Computed values

DD-RSH-CAM+SOC gives a neutral Sr vacancy in Sr2Ag2ZrS5 [C2/m] (30-atom cell) a calculated widest gap in the density of states around EF of 1.222 eV and a calculated energy separation between the highest filled and lowest empty states of 0.393 eV.